Computed values

We ran r2SCAN+DMFT at 600 K with a fixed double counting, paramagnetic on TiMo6Te6 (space group C2/m, monoclinic) (double counting: fixed, bands: r2scan, kelvin: 600) and found that its charge gap of the paramagnetic DMFT solution is 0.0 eV, its largest persistent on-site moment along one axis in the paramagnetic DMFT solution is 1.35 Bohr magnetons and its largest DMFT instantaneous on-site magnetic moment (z component) is 1.85 Bohr magnetons.
We ran PBEsol+DMFT at 600 K with a fixed double counting, paramagnetic on ScTi3Co3Pd9 (space group R-3m, rhombohedral) (double counting: fixed, bands: pbesol, kelvin: 600) and found that its charge gap of the paramagnetic DMFT solution is 0.0 eV, its DMFT mass enhancement 1/Z is 1.92, its DMFT electronic specific heat coefficient per formula unit is 83.3 mJ/(mol K²), its largest persistent on-site moment along one axis in the paramagnetic DMFT solution is 0.76 Bohr magnetons and its largest DMFT instantaneous on-site magnetic moment (z component) is 1.62 Bohr magnetons.
We ran PBEsol+DMFT at 600 K with a fixed double counting, paramagnetic on Co4NiIr5 (space group P2/c, monoclinic) (double counting: fixed, bands: pbesol, kelvin: 600) and found that its charge gap of the paramagnetic DMFT solution is 0.0 eV, its DMFT mass enhancement 1/Z is 1.93, its DMFT electronic specific heat coefficient per formula unit is 102.8 mJ/(mol K²), its largest persistent on-site moment along one axis in the paramagnetic DMFT solution is 0.85 Bohr magnetons and its largest DMFT instantaneous on-site magnetic moment (z component) is 1.66 Bohr magnetons.
When TiFe3Ga2 (space group P-3m1, trigonal) (double counting: fixed, bands: r2scan, kelvin: 600) is calculated with r2SCAN+DMFT at 600 K with a fixed double counting, paramagnetic, the charge gap of the paramagnetic DMFT solution is 0.0 eV, the largest persistent on-site moment along one axis in the paramagnetic DMFT solution is 0.88 Bohr magnetons and the largest DMFT instantaneous on-site magnetic moment (z component) is 1.94 Bohr magnetons.
We ran PBEsol+DMFT at 600 K with a fixed double counting, paramagnetic on TaMn4Al4Si6 (space group I4/mmm, tetragonal) (double counting: fixed, bands: pbesol, kelvin: 600) and found that its charge gap of the paramagnetic DMFT solution is 0.0 eV, its DMFT mass enhancement 1/Z is 1.18, its DMFT electronic specific heat coefficient per formula unit is 5.5 mJ/(mol K²), its largest persistent on-site moment along one axis in the paramagnetic DMFT solution is 0.16 Bohr magnetons and its largest DMFT instantaneous on-site magnetic moment (z component) is 1.78 Bohr magnetons.
We ran r2SCAN+DMFT at 600 K with a fixed double counting, paramagnetic on VMo3Se8 (space group P-6m2, hexagonal) and found that its charge gap of the paramagnetic DMFT solution is 0.0 eV, its DMFT instantaneous local magnetic moment is 1.84 Bohr magnetons and its long-lived local magnetic moment (DMFT) is 0.58 Bohr magnetons.
When BaVO3 (space group R-3m, rhombohedral) (double counting: following, bands: r2scan, kelvin: 600) is calculated with r2SCAN+DMFT at 600 K, paramagnetic, the charge gap of the paramagnetic DMFT solution is 0.0 eV.
When Mn2Co3Ga (space group P6_3/mmc, hexagonal) (double counting: fixed, bands: r2scan, kelvin: 600) is calculated with r2SCAN+DMFT at 600 K with a fixed double counting, paramagnetic, the charge gap of the paramagnetic DMFT solution is 0.0 eV, the largest persistent on-site moment along one axis in the paramagnetic DMFT solution is 3.58 Bohr magnetons and the largest DMFT instantaneous on-site magnetic moment (z component) is 3.74 Bohr magnetons.
We ran r2SCAN+DMFT at 600 K with a fixed double counting, paramagnetic on CrFe7Be15Si (space group R3m, rhombohedral) (double counting: fixed, bands: r2scan, kelvin: 600) and found that its charge gap of the paramagnetic DMFT solution is 0.0 eV, its largest persistent on-site moment along one axis in the paramagnetic DMFT solution is 0.90 Bohr magnetons and its largest DMFT instantaneous on-site magnetic moment (z component) is 2.15 Bohr magnetons.
When ThMnSiH (space group P4/nmm, tetragonal) (double counting: fixed, bands: pbesol, kelvin: 600) is calculated with PBEsol+DMFT at 600 K with a fixed double counting, paramagnetic, the charge gap of the paramagnetic DMFT solution is 0.0 eV, the largest persistent on-site moment along one axis in the paramagnetic DMFT solution is 2.40 Bohr magnetons and the largest DMFT instantaneous on-site magnetic moment (z component) is 2.88 Bohr magnetons.
We ran r2SCAN+DMFT at 600 K with a fixed double counting, paramagnetic on Ti3Mo (space group Immm, orthorhombic) (double counting: fixed, bands: r2scan, kelvin: 600) and found that its charge gap of the paramagnetic DMFT solution is 0.0 eV, its DMFT mass enhancement 1/Z is 1.14, its largest persistent on-site moment along one axis in the paramagnetic DMFT solution is 0.13 Bohr magnetons and its largest DMFT instantaneous on-site magnetic moment (z component) is 1.69 Bohr magnetons.
When Ti6Fe4GeC6As (space group Pmm2, orthorhombic) (double counting: fixed, bands: r2scan, kelvin: 600) is calculated with r2SCAN+DMFT at 600 K with a fixed double counting, paramagnetic, the charge gap of the paramagnetic DMFT solution is 0.0 eV, the largest persistent on-site moment along one axis in the paramagnetic DMFT solution is 1.06 Bohr magnetons and the largest DMFT instantaneous on-site magnetic moment (z component) is 2.00 Bohr magnetons.
We ran PBEsol+DMFT at 600 K with a fixed double counting, paramagnetic on CsTi2BiTe (space group I4mm) (double counting: fixed, bands: pbesol, kelvin: 600) and found that its charge gap of the paramagnetic DMFT solution is 0.0 eV, its DMFT mass enhancement 1/Z is 1.98, its DMFT electronic specific heat coefficient per formula unit is 41.7 mJ/(mol K²), its largest persistent on-site moment along one axis in the paramagnetic DMFT solution is 0.96 Bohr magnetons and its largest DMFT instantaneous on-site magnetic moment (z component) is 1.86 Bohr magnetons.
When ScCoPdIn (space group P4/nmm, tetragonal) (double counting: fixed, bands: pbesol, kelvin: 600) is calculated with PBEsol+DMFT at 600 K with a fixed double counting, paramagnetic, the charge gap of the paramagnetic DMFT solution is 0.0 eV, the DMFT mass enhancement 1/Z is 2.04, the DMFT electronic specific heat coefficient per formula unit is 20.2 mJ/(mol K²), the largest persistent on-site moment along one axis in the paramagnetic DMFT solution is 0.64 Bohr magnetons and the largest DMFT instantaneous on-site magnetic moment (z component) is 1.52 Bohr magnetons.
We ran r2SCAN+DMFT at 600 K with a fixed double counting, paramagnetic on Fe7Co8Sb (space group Pm-3m, cubic) (double counting: fixed, bands: r2scan, kelvin: 600) and found that its charge gap of the paramagnetic DMFT solution is 0.0 eV, its largest persistent on-site moment along one axis in the paramagnetic DMFT solution is 2.49 Bohr magnetons and its largest DMFT instantaneous on-site magnetic moment (z component) is 2.72 Bohr magnetons.
We ran PBEsol+DMFT at 600 K with a fixed double counting, paramagnetic on Ca4Y2Mn3Al9 (space group P-3m1) (double counting: fixed, bands: pbesol, kelvin: 600) and found that its charge gap of the paramagnetic DMFT solution is 0.0 eV, its largest persistent on-site moment along one axis in the paramagnetic DMFT solution is 3.55 Bohr magnetons and its largest DMFT instantaneous on-site magnetic moment (z component) is 3.68 Bohr magnetons.
We ran r2SCAN+DMFT at 600 K with a fixed double counting, paramagnetic on full-Heusler Co2TiSn (double counting: fixed, bands: r2scan, kelvin: 600) and found that its charge gap of the paramagnetic DMFT solution is 0.0 eV, its largest persistent on-site moment along one axis in the paramagnetic DMFT solution is 0.46 Bohr magnetons and its largest DMFT instantaneous on-site magnetic moment (z component) is 1.56 Bohr magnetons.
When NbNiC (space group Pmma, orthorhombic) (double counting: fixed, bands: pbesol, kelvin: 600) is calculated with PBEsol+DMFT at 600 K with a fixed double counting, paramagnetic, the charge gap of the paramagnetic DMFT solution is 0.0 eV, the DMFT mass enhancement 1/Z is 1.81, the DMFT electronic specific heat coefficient per formula unit is 8.0 mJ/(mol K²), the largest persistent on-site moment along one axis in the paramagnetic DMFT solution is 0.35 Bohr magnetons and the largest DMFT instantaneous on-site magnetic moment (z component) is 1.67 Bohr magnetons.
We ran r2SCAN+DMFT at 600 K with a fixed double counting, paramagnetic on Sc2Fe3Ru (space group P63/mmc) (double counting: fixed, bands: r2scan, kelvin: 600) and found that its charge gap of the paramagnetic DMFT solution is 0.0 eV, its largest persistent on-site moment along one axis in the paramagnetic DMFT solution is 0.69 Bohr magnetons and its largest DMFT instantaneous on-site magnetic moment (z component) is 1.91 Bohr magnetons.
When Y2Fe3CoSi4 (space group P4/nmm, tetragonal) (double counting: fixed, bands: r2scan, kelvin: 300) is calculated with r2SCAN+DMFT at 300 K with a fixed double counting, paramagnetic, the charge gap of the paramagnetic DMFT solution is 0.0 eV, the largest persistent on-site moment along one axis in the paramagnetic DMFT solution is 0.85 Bohr magnetons and the largest DMFT instantaneous on-site magnetic moment (z component) is 1.97 Bohr magnetons.
We ran PBEsol+DMFT at 600 K with a fixed double counting, paramagnetic on Zr2TiN (space group Immm, orthorhombic) and found that its charge gap of the paramagnetic DMFT solution is 0.0 eV, its DMFT mass enhancement 1/Z is 1.08, its DMFT electronic specific heat coefficient per formula unit is 7.8 mJ/(mol K²), its largest DMFT instantaneous on-site magnetic moment (z component) is 1.55 Bohr magnetons and its largest persistent on-site moment along one axis in the paramagnetic DMFT solution is 0.14 Bohr magnetons.
We ran r2SCAN+DMFT at 600 K with a fixed double counting, paramagnetic on Nd2Fe3CoSi4 (space group C222, orthorhombic) (double counting: fixed, bands: r2scan, kelvin: 600) (remark: 4f levels left out) and found that its charge gap of the paramagnetic DMFT solution is 0.0 eV.
When Li3MgNiZn3P4 (space group P-43m, cubic) (u: 5.0, double counting: fixed, kelvin: 600) is calculated with PBEsol+DMFT at 600 K with U = 5 eV and a fixed double counting, paramagnetic, the charge gap of the paramagnetic DMFT solution is 0.0 eV, the DMFT mass enhancement 1/Z is 1.90, the DMFT electronic specific heat coefficient per formula unit is 26.6 mJ/(mol K²), the largest persistent on-site moment along one axis in the paramagnetic DMFT solution is 0.50 Bohr magnetons and the largest DMFT instantaneous on-site magnetic moment (z component) is 1.00 Bohr magnetons.
We ran PBEsol+DMFT at 600 K with a fixed double counting, paramagnetic on Mn5Ge (space group Cmmm, orthorhombic) and found that its charge gap of the paramagnetic DMFT solution is 0.0 eV, its largest DMFT instantaneous on-site magnetic moment (z component) is 3.40 Bohr magnetons and its largest persistent on-site moment along one axis in the paramagnetic DMFT solution is 3.14 Bohr magnetons.